Simulation summary

a BiScS3(100) slab (P21/m, no. 11) (12.2 Å thick) was studied in BEEF-vdW, where its ionization potential (IP) equals 6.8 eV.
a SrHN(100) slab (Cmcm, no. 63) (12.9 Å thick) was studied in SCAN, where its ionization potential (IP) equals 2.3 eV.
Within DFT (LDA), a PbLiCsSe2(010) slab (C2/m, no. 12) (9.0 Å thick) is found to have an ionization potential (IP) of 3.7 eV.
The (10-10) surface of SnGe (P63mc) (11.2 Å film, hydrogen-capped) was studied in DFT-PBEsol, where its ionization potential (IP) equals 4.4 eV.
a Pb7Se6Te(100) slab (C2/m, no. 12) (13.6 Å thick) was studied in DFT (LDA), where its ionization potential (IP) equals 4.8 eV.
an Al2Ga2InSb5(010) slab (Cm, no. 8) (4.4 Å thick) was studied in HISS, where its ionization potential (IP) equals 5.6 eV.
Within DFT-PBEsol, the (100) surface of Pb2HgS3 (C2/m) (18.0 Å film) is found to have an ionization potential (IP) of 4.4 eV.
Within rVV10, a 2D sheet of NpO2F2 (R-3m, no. 166) (layer count 1) is found to have an ionization potential (IP) of 7.4 eV.
The (010) surface of CaP4 (P21/c) (10.3 Å film) was studied in DFT (LDA), where its ionization potential (IP) equals 4.6 eV.
Within r2SCAN+SOC, a CdCu2SiS4(100) slab (I-42m, no. 121) (10.8 Å thick) is found to have an ionization potential (IP) of 6.0 eV.
Within r2SCAN+rVV10, the (11-20) surface of RbKZn2P2 (P-3m1) (8.1 Å film) is found to have an ionization potential (IP) of 3.8 eV.
A (001)-oriented slab of TiNa2O3 (film thickness ~8 Å) was studied in HSEsol, where its ionization potential (IP) equals 6.1 eV.
Within HSE12s, the (010) surface of Li3BrI2 (Imm2) (13.1 Å film) is found to have an ionization potential (IP) of 7.5 eV.
Within WC, a tellurium-on-sulfur substitution (TeS) (site 1 of 3) in a sheet of ordered PtS1.5Se0.5 (16.7% Te doping) (remark: doubtful) is found to have an ionization potential (IP) of 5.5 eV.
The (11-20) surface of InSbTe2 (R3m) (4.3 Å film) was studied in DFT-r2SCAN, where its ionization potential (IP) equals 4.9 eV.
The (11-20) surface of LiTbSe2 (R-3m) (8.1 Å film) was studied in DFT-HSE06, where its ionization potential (IP) equals 5.2 eV.